DFT results

- monoclinic MgBeHg4S6 (Cm): PET-OMat-S (machine-learned potential) bulk modulus K 56 GPa